Calculated properties

compound & space group & system & functional & remark & result \\
\hline
ZrTaSi$_2$ & Pmmm, orthorhombic & - & DFT (PBEsol) & - & D(E) averaged from about 0.2 eV below to about 0.2 eV above E$_F$ 0.534 states/eV per atom \\
Au2AgIn2 & P3m1 & - & PBE+D3(BJ) & doubtful & D(E) averaged from about 0.2 eV below to about 0.2 eV above E$_F$ 0.332 states/eV per atom \\
Fe$_2$PtPd & Pmmm, orthorhombic & - & revPBE & - & D(E) averaged from about 0.2 eV below to about 0.2 eV above E$_F$ 0.628 states/eV per atom; average v$_F$ 4.560 10⁵ m/s; spin polarization around the Fermi energy -49.73 %; largest local spin magnetic moment μ$_{spin}$ 2.969 μB \\
ordered Si$_{0.5}$Sn$_{0.5}$ & I$\bar{4}$m2, tetragonal & - & BLYP & doubtful & D(E) averaged from about 0.2 eV below to about 0.2 eV above E$_F$ 0.070 states/eV per atom \\
Be$_4$ReGa & F$\bar{4}$3m, cubic & +3% uniaxial strain along [111] & vdW-DF & - & D(E) averaged from about 0.2 eV below to about 0.2 eV above E$_F$ 0.509 states/eV per atom \\
ZrMoO$_6$ & Pmm2, orthorhombic & - & r2SCAN meta-GGA & - & D(E) averaged from about 0.2 eV below to about 0.2 eV above E$_F$ 0.921 states/eV per atom \\
LaZn & Pm$\bar{3}$m, cubic & - & r2SCAN meta-GGA & - & D(E) averaged from about 0.2 eV below to about 0.2 eV above E$_F$ 0.999 states/eV per atom; average v$_F$ 4.156 10⁵ m/s; modulus of rigidity (Hill average) 27.21 GPa; isotropic Young's modulus in the Voigt–Reuss–Hill (VRH) scheme 68.98 GPa; elastic tensor component C$_{11}$ 72.57 GPa; elastic tensor component C$_{12}$ 37.92 GPa \\
Gd$_{2}$SeTe & #166 & - & DFT (PBE) & - & D(E) averaged from about 0.2 eV below to about 0.2 eV above E$_F$ 0.909 states/eV per atom; average v$_F$ 2.113 10⁵ m/s; largest local spin magnetic moment μ$_{spin}$ 6.856 μB \\
Zr$_2$MoNb$_2$N$_5$ & R3m, rhombohedral & - & r²SCAN+rVV10 & doubtful & D(E) averaged from about 0.2 eV below to about 0.2 eV above E$_F$ 0.458 states/eV per atom \\
NbZr$_2$CN$_2$ & I4mm, tetragonal & - & r2SCAN meta-GGA & - & D(E) averaged from about 0.2 eV below to about 0.2 eV above E$_F$ 0.306 states/eV per atom \\
Ta$_2$VSi$_6$ & C222, orthorhombic & +3% biaxial strain in the (001) plane & DFT-LDA & - & D(E) averaged from about 0.2 eV below to about 0.2 eV above E$_F$ 0.395 states/eV per atom \\
Pd$_3$Au$_2$NiSn$_2$ & Pmm2, orthorhombic & - & DFT (PBEsol) & - & D(E) averaged from about 0.2 eV below to about 0.2 eV above E$_F$ 0.489 states/eV per atom \\
Al$_2$NAs & Pmn2$_1$, orthorhombic & -1% uniaxial strain along [100] & DFT-LDA & - & D(E) averaged from about 0.2 eV below to about 0.2 eV above E$_F$ 0.094 states/eV per atom; ΔE vs. the undeformed cell 0.793 meV/atom; axial stress under uniaxial loading (tensile positive) -1.441 GPa \\
praseodymium phosphide & Fm$\bar{3}$m, cubic & - & DFT (PBE) & - & D(E) averaged from about 0.2 eV below to about 0.2 eV above E$_F$ 3.101 states/eV per atom; average v$_F$ 0.368 10⁵ m/s; spin polarization around the Fermi energy 97.41 %; modulus of rigidity (Hill average) 44.52 GPa; isotropic Young's modulus in the Voigt–Reuss–Hill (VRH) scheme 107.9 GPa; elastic tensor component C$_{11}$ 161.5 GPa \\
NbWSe4 & Cm & - & GFN1-xTB (tight binding) & - & D(E) averaged from about 0.2 eV below to about 0.2 eV above E$_F$ 0.641 states/eV per atom \\
3R-niobium diselenide & - & - & PBE+D3(BJ) & - & D(E) averaged from about 0.2 eV below to about 0.2 eV above E$_F$ 0.865 states/eV per atom; average v$_F$ 2.631 10⁵ m/s \\